Simulation summary

Mg$_{4}$ZnO$_{5}$ (magnesium zinc oxide) [C2/m] by AFQMC on cohesion (against r²SCAN) -> AFQMC correction to the cohesive energy -0.06 eV/atom
Na$_{2}$LiP (sodium lithium phosphide) [P6$_{3}$/mmc] by AFQMC on cohesion (against r²SCAN+rVV10) -> AFQMC correction to the cohesive energy -0.04 eV/atom
As$_{2}$TeSe$_{2}$ [C2/m] by AFQMC on cohesion (against r²SCAN+rVV10) -> AFQMC correction to the cohesive energy -0.10 eV/atom
HgZnSe$_{2}$ (mercury zinc selenide) [R3m] by AFQMC on cohesion (against r²SCAN+rVV10) -> AFQMC correction to the cohesive energy -0.13 eV/atom